DFT results

DFT-PBEsol predicts that In2Ga3P2As3 (Cm) (+1% biaxial strain in the (010) plane) has an atomic volume of 24 A^3/atom. DFT-PBE gives Cd3HgZn2Te6 (Cm) a directionally averaged hole effective mass (harmonic mean) of 0.097 m_0.